Simulation summary

Formula  Space group  Case  Theory  Remark  Result
amorphous In-Zn-O with In:Zn = 1:3  -  O atom (bonded to 2 In and 2 Zn; 3.51 Å from the defect) at interstitial H (charge -1; as a hydroxyl; nearest metals Zn at 2.3 Å, Zn at 2.4 Å, Zn at 2.5 Å, Zn at 2.7 Å and Zn at 2.9 Å)  DFT-r2SCAN  such values missed their lab check; a learned potential made the glass; it may ionize in a larger cell; metals trap two of the electrons, and in HSE06 such forms are almost never as stable as charge +1; includes a lasting rearrangement of the glass  ¹⁷O QCC (C_Q) 1.74 MHz; EFG asymmetry parameter η 0.80
amorphous 1:1:4 indium-gallium-zinc oxide  -  Zn atom (bonded to 5 O; to 4 O without the defect; 3.84 Å from the defect) at an O vacancy (charge 0; the missing O was bonded to 1 In, 1 Ga and 1 Zn; nearest metals Ga at 1.4 Å, Zn at 1.5 Å, In at 2.8 Å, Ga at 3.3 Å and Zn at 3.5 Å)  HSE06 on r2SCAN geometries  such values missed their lab check; a learned potential made the glass  electric quadrupole interaction constant C_Q(⁶⁷Zn) 15.2 MHz
Pd₂BaSb₂  No. 129  after r2SCAN structural relaxation  HSE06 + Boltzmann transport with a constant mean free path  the same calculation in r2SCAN missed its lab check; so anisotropic that a polycrystal's value can lie far from the mean  apparent charge-carrier density from the modulus of the mean Hall constant at 295 K 18.2 ×10²² cm⁻³; ratio of Hall mobility to mean free path (in nm) at 295 K 0.197 cm² V⁻¹ s⁻¹
an isolated pair of neutral V and I atoms  -  lowest electronic state found, the interaction energy over the bare nuclei's repulsion  scalar-relativistic r2SCAN  not checked against measurements  screening function at r = 0.7 Å 0.0254; screening function at r = 0.8 Å 0.0183; screening function at r = 0.9 Å 0.0136
bare molybdenum(110)  -  reaction Mo(NtBu)2(NMe2)2 → Mo(NtBu)(NMe2)2* + NtBu* (Mo(NtBu)2(NMe2)2 = bis(tert-butylimido)bis(dimethylamido)molybdenum) at a full inhibitor layer of butylphosphonic acid (bound by BuPO3H2 → PC4H10O3* + ½ H2; 5.9 per nm²), surface cell area 1.54 nm²  optB88-vdW//r2SCAN+rVV10  not checked against measurements; a structure isn't fully relaxed; a surface atom is drawn up, over an unknown barrier; from a constrained structure, not a true saddle; its electronic state is in doubt  TS energy relative to separated reactants 6.76 eV; Ea from the adsorbed state 7.60 eV; ETS(inhibited) − ETS(uninhibited), each at its best site 10.98 eV
amorphous 2:1:2 indium-gallium-zinc oxide  -  Ga atom (with a share of the trapped electrons; neighbours O at 1.87, 1.92 and 2.12 Å; nearest metal In at 2.72 Å; 1.56 Å from the defect) at an O vacancy holding one H (charge -1; as H on metal; the missing O was bonded to 3 In and 1 Ga; nearest metals Ga at 1.6 Å, In at 2.2 Å, In at 2.4 Å, In at 2.5 Å and Ga at 3.4 Å)  LAK ΔSCF on r2SCAN geometries  not checked against measurements; a learned potential made the glass; it may ionize in a larger cell; metals trap two of the electrons, and in HSE06 such forms are almost never as stable as charge +1; includes a lasting rearrangement of the glass; without the cell's charged background, about 0.2 eV higher per unit of positive charge  core-electron binding energy shift ΔCEBE of Ga 2p from the Ga mean in the defect-free film -0.39 eV
monoclinic HfO2  P21/c  interstitial Ca, in the lowest form on its migration path  DFT-r2SCAN  a rival form or path lies close; not checked against measurements  minimum principal component of the elastic dipole tensor, charge state +2, Fermi level at the valence band maximum (positive for expansion) 9.2 eV; intermediate principal value of the elastic dipole tensor (positive = expansive) for charge state +2, Fermi level at the VBM 21.7 eV; largest principal elastic dipole component, q = +2, Fermi level referenced to and set at the VBM (positive sign for lattice dilation) 24.5 eV
missing Si atom near the interface of SiO₂ with Si(001) (model 3)  -  Si region, 2.0 Å from interface no. 2, 4 Si in the site's first coordination shell, εF at the Si valence band top, atoms exchanged with elemental Si  HISS  one site in one model; not checked against measurements  E_form(q = +1) 3.98 eV
gaseous In(OiPr)2  -  name: diisopropoxoindium  PBE0-D3(BJ)//ωB97X-D3(BJ)  not checked against measurements; the ion is at best metastable  adiabatic IP 6.89 eV
silanol-terminated SiO₂(101) in the α-cristobalite structure, αOH = 4.9 OH/nm² (single silanols only)  -  reaction O-SiH3* + NH3 → O-SiH2(NH2)* + H2 (co-reactant's ligand exchange; following O-H* + SiH3(NiPr2) → O-SiH3* + HNiPr2; the grafted Si is bonded to one O of the surface), 1.63 nm² supercell  transition-state theory on r2SCAN+rVV10  this method missed its lab check on barriers; a higher saddle may lie on the way  log10 k (s⁻¹) for barrier crossing from the adsorbed state, 300 °C 0.4; log10 k (s⁻¹) for barrier crossing from the adsorbed state, 400 °C 1.8
aqueous cleavage of the Si-F bond of Si(SiH3)3-F (a cluster model of silicon after a halogen's etch) by water (helped by NH4⁺)  -  3 added explicit waters, c(etchant) = 1 mol/L, associative path instead of the lowest path located  ωB97M-V/C-PCM//B3LYP-D4  this method missed its lab check  Δ‡G at 25 °C (greatest increase from the reactants or any preceding local minimum) 100.9 kJ/mol
O vacancy near the interface of monoclinic HfO₂(001) on amorphous SiO₂  -  2.5 Å into the monoclinic HfO2 from interface 1, total charge 0, reaction: among the atoms of the O vacancy + H2, a step that breaks Hf-H and forms Hf-H and Hf-H  DFT-HSE06  one path at one site in one model; the start was held apart, and is no minimum; not checked against measurements  initial-state energy relative to the isolated neutral site and gas-phase H₂ 0.29 eV
surface reaction Al(acac)I(ads) → AlI(ads) + acac(ads) on the Al/Rh termination of RhAl(110)  -  acac: acetylacetonate  harmonic transition-state theory on optB88-vdW//rev-vdW-DF2  the same calculation in rev-vdW-DF2 missed its lab check on barriers; a pose with a barely broken bond is lower  log10 of the rate constant of the forward reaction in s⁻¹ at 200 °C -3.9; log10 of the rate constant of the forward reaction in s⁻¹ at 300 °C -0.9; log10 of the rate constant of the forward reaction in s⁻¹ at 400 °C 1.2
a-InGaZnO₄ obtained at a quenching rate of 270 K ps⁻¹  -  Ga atom (neighbours O at 1.84, 1.86 and 1.87 Å; H at 1.59 Å; nearest metal Zn at 2.93 Å; 1.59 Å from the defect) at an O vacancy holding one H (charge -1; as H on metal; the missing O was bonded to 2 In, 1 Ga and 1 Zn; nearest metals Ga at 1.8 Å, Zn at 1.9 Å, In at 2.3 Å, In at 3.5 Å and In at 3.6 Å)  LAK ΔSCF on r2SCAN geometries  not checked against measurements; a learned potential made the glass; metals trap two of the electrons, and in HSE06 such forms are almost never as stable as charge +1; includes a lasting rearrangement of the glass; without the cell's charged background, about 0.2 eV higher per unit of positive charge  core-electron binding energy shift ΔCEBE of Ga 2p from the Ga mean in the defect-free film -0.11 eV
intermediate in the aqueous cleavage of the Si-O bond of Si(OSiH3)2(CH3)-OSiH3 (a cluster model of a low-k organosilicate) by H2SO4  -  3 further explicit waters, etchant at 1 mol/L, its parts already together, associative path; at this point: adduct  B3LYP-D4/C-PCM  -  Si–O distance to the leaving group 1.946 angstrom
M-phase (P21/c) Hf₀.₅Zr₀.₅O₂ (-111) film with 4 layers of metal ions and vacuum on both sides  -  alternating Hf and Zr planes, bare surfaces  r2SCAN+rVV10  not checked against measurements  average bond length of 2-fold coordinated surface O 1.98 angstrom; average Bader charge of surface O_2c -1.21 e; average bond length of 3-fold coordinated surface O 2.14 angstrom; average Bader charge of surface O_3c -1.33 e; average bond length of 4-fold coordinated surface O 2.19 angstrom; average Bader charge of surface O_4c -1.36 e
bare copper(111)  -  reaction SiMe2(nBu)(NMe2) → SiMe2(nBu)* + NMe2* (SiMe2(nBu)(NMe2) = butyl(dimethylamino)dimethylsilane), surface cell area 1.48 nm²  optB88-vdW//r2SCAN+rVV10  not checked against measurements  reaction energy from the separated reactants to the adsorbed products -0.38 eV
amorphous In-Zn-O with In:Zn = 1:1  -  In atom (bonded to 6 O; 3.81 Å from the defect) at interstitial H (charge -1; as H on metal; nearest metals Zn at 1.7 Å, Zn at 1.8 Å, In at 2.8 Å, Zn at 2.9 Å and Zn at 3.1 Å)  LAK on r2SCAN geometries  such values missed their lab check, which had only other elements; a learned potential made the glass; usually not the lowest form at this charge  C_Q(¹¹⁵In) 99 MHz
SiBrN(CH₃)₂(ads) → SiN(CH₃)₂(ads) + Br(ads) on Si-terminated C54-phase TiSi₂(111)  -  -  rev-vdW-DF2  -  d(Si–Br) at the transition state for the bond being cleaved 2.99 angstrom; abs(ν_imag) at the TS, rigid slab 36 1/cm; net atomic Bader charges summed over the adsorbate in the transition state -0.47 e; zero-point energy correction to the forward activation energy -0.03 eV
gas-phase dissociative attachment (e + Ti(SH)₂ → SH + Ti(SH)⁻)  -  -  ωB97M-V//ωB97X-D3(BJ)  not checked against measurements  thermochemical reaction threshold ΔE(0 K) 2.65 eV
pre-reaction complex of the gas-phase ligand exchange WO₂Cl₂ + AlI₃ → WO₂ClI + AlClI₂  -  S = 0  PBE0-D3(BJ)//ωB97X-D3(BJ)  not checked against measurements  enthalpy change from the free reactants at 298 K -104.9 kJ/mol
gas-phase electron–CoHF collision process yielding the CoF⁺ fragment ion, a neutral H atom and 2 free electrons  -  -  r2SCAN-D4//ωB97X-D3(BJ)  not checked against measurements  thermochemical reaction threshold ΔE(0 K) 11.65 eV
Y_Al at the 180° (21-30) domain wall in wurtzite AlN  -  defect of charge 0, one per 81 Å² of domain wall, -2% biaxial strain at right angles to the polar axis, IDB* advancing by moving its pre-existing kinks (one every 2½ cells)  LDA on r2SCAN+rVV10 geometries  not checked against measurements  barrier to the wall stepping through the defect in the more favourable direction 0.956 eV; migration barrier for the domain-wall step through the defect, harder direction 1.001 eV; overall barrier to wall passage through the defect, lower-barrier direction 1.397 eV; overall DW propagation barrier across the defect site (harder direction) 1.430 eV; DW migration barrier, defect-free, same wall area 1.209 eV
clean (111) surface of Ir  -  reaction SiH2Cl* → SiH2* + Cl* (further dissociation; following SiH2Cl2 → SiH2Cl* + Cl*; the grafted Si is bonded to two Ir of the surface), 1.02 nm² supercell  r2SCAN+rVV10  not checked against measurements; a ligand had already left the adsorbed group, unlike in the equation; the starting fragment isn't quite the equation's  E_rxn 0.01 eV; reaction energy to the product, at the best site found -0.17 eV